We ran PET-OMat-S (machine-learned potential) on YZr3Al8 in No. 156 and found that its bulk modulus K is 102 GPa.
When YLu3Zr2P6 in No. 38 is calculated with PET-OMat-S (machine-learned potential), the bulk modulus K is 101 GPa.
We ran DFT (PBEsol) on PbMg2CdTeSSe2 in No. 1 and found that its bulk modulus K is 32 GPa.
When ZrTe in No. 225 is calculated with DFT (PBEsol), the bulk modulus K is 96 GPa.
We ran DFT (PBEsol) on GaAl6Sb3As4 in No. 12 and found that its bulk modulus K is 74 GPa.
When TaNbMo4 in P-3m1 is calculated with HISS, the bulk modulus K is 270 GPa.
When ordered AlSe0.25S0.75 in No. 8 is calculated with MACE-MPA-0+D3(BJ) (machine-learned potential), the bulk modulus K is 42 GPa.
When PtPd in P-6m2 is calculated with r2SCAN meta-GGA, the bulk modulus K is 226 GPa.
We ran HSE06 hybrid DFT on BaCdPt2In in No. 22 and found that its bulk modulus K is 77 GPa.
When W2CoRu5 in I4/mmm is calculated with DFT (PBEsol), the bulk modulus K is 333 GPa.
When YAlN2 in No. 12 is calculated with PET-OMAD-S (machine-learned potential), the bulk modulus K is 130 GPa.
When Pd5ZnAs in No. 123 is calculated with PET-OMat-S (machine-learned potential), the bulk modulus K is 145 GPa.